We ran DFT (r2SCAN) on Ge_Si in LaAu6Si2 (P4/mmm) (on 1 of 8 sublattice sites) and found that its energy of substitution is 0.25 eV.